Formula, Case, Method, Atoms-in-molecules (AIM) charge of the reacting Ru atom at the transition state [e], Atoms-in-molecules (AIM) charge of the reacting C atom at the transition state [e], Atoms-in-molecules (AIM) charge of the reacting H atom at the transition state [e]
clean ruthenium (0001) surface, "reaction HfCp2Me2 → C12H15Hf* + H* (by C-H scission; HfCp2Me2 = bis(cyclopentadienyl)dimethylhafnium) at a full inhibitor layer of trimethoxy(propyl)silane (bound by Si(nPr)(OMe)3 → SiC6H15O3* + ½ H2; 1.9 per nm²), less one molecule per cell,, 1.57 nm² cell", r2SCAN+rVV10, 0.05, -0.32, -0.04